Computed values

Within rVV10, Pb on the Al site (next to 7 Al, 3 Ir and 1 Ti) in orthorhombic TiIr₂Al₈ (space group Immm) (with 6.25% lead) (remark: doubtful: the average over energy may be far from the value at the Fermi level itself, and can even change the other way) is found to have a DOS near E_F (about ±0.4 eV) of 0.260 states/eV per atom.
In substituting for Bi in Sr5Ga5Bi (space group P-6m2) (1 in 4) was studied in r²SCAN, where its DOS near E_F (about ±0.4 eV) equals 0.275 states/eV per atom.